{"formula": "Ir2CuZn5", "sg": "I4/mmm", "xc": "r2SCAN", "density of states at the Fermi level with spin-orbit coupling [per eV per atom]": 0.31, "E_coh with spin-orbit coupling [eV per atom]": 3.22}
{"formula": "Th₅Pb₄", "sg": "P6₃/mcm", "xc": "r2SCAN", "density of states at the Fermi level with spin-orbit coupling [per eV per atom]": 0.63}
{"formula": "Pd4Bi3", "sg": "I4/mmm", "xc": "r2SCAN", "density of states at the Fermi level with spin-orbit coupling [per eV per atom]": 0.33}
{"formula": "Ta₆WRh", "sg": "Pm3̄", "xc": "r2SCAN", "density of states at the Fermi level with spin-orbit coupling [per eV per atom]": 0.77, "E_coh with spin-orbit coupling [eV per atom]": 7.43}
{"formula": "NaMn₂Sb₃O₆", "sg": "C2/m", "xc": "r2SCAN+U", "density of states at the Fermi level with spin-orbit coupling [per eV per atom]": 0.07}
{"formula": "CoRuIr₃", "sg": "C2/m", "xc": "r2SCAN", "density of states at the Fermi level with spin-orbit coupling [per eV per atom]": 0.90, "E_coh with spin-orbit coupling [eV per atom]": 5.98}
{"formula": "Pt6AgIn8", "sg": "R-3", "xc": "r2SCAN", "density of states at the Fermi level with spin-orbit coupling [per eV per atom]": 0.30}
{"formula": "Mg₆Ir₂Pd", "sg": "P3̄m1", "xc": "r2SCAN", "density of states at the Fermi level with spin-orbit coupling [per eV per atom]": 0.23}
{"formula": "Hf₆VIr₅", "sg": "Cmmm", "xc": "r2SCAN", "density of states at the Fermi level with spin-orbit coupling [per eV per atom]": 0.61, "E_coh with spin-orbit coupling [eV per atom]": 6.92}
{"formula": "CoIrTe₆", "sg": "R3̄", "xc": "r2SCAN", "density of states at the Fermi level with spin-orbit coupling [per eV per atom]": 0.34}
{"formula": "LaNi₃Pt₂", "sg": "Cmmm", "xc": "r2SCAN", "density of states at the Fermi level with spin-orbit coupling [per eV per atom]": 0.66, "E_coh with spin-orbit coupling [eV per atom]": 5.24}
{"formula": "TaNbPd₂B₂", "sg": "Amm2", "xc": "r2SCAN", "density of states at the Fermi level with spin-orbit coupling [per eV per atom]": 0.40}
{"formula": "Au₃In₂Ga", "sg": "C2/c", "xc": "r2SCAN", "density of states at the Fermi level with spin-orbit coupling [per eV per atom]": 0.39}
{"formula": "Nd₅Ir₃", "sg": "P4/ncc", "xc": "r2SCAN", "density of states at the Fermi level with spin-orbit coupling [per eV per atom]": 0.70}
{"formula": "AgIn₃Sn", "sg": "Fmmm", "xc": "r2SCAN", "density of states at the Fermi level with spin-orbit coupling [per eV per atom]": 0.41}
{"formula": "Ca₄Sb₃", "sg": "I4̄3d", "xc": "r2SCAN+rVV10", "density of states at the Fermi level with spin-orbit coupling [per eV per atom]": 0.65}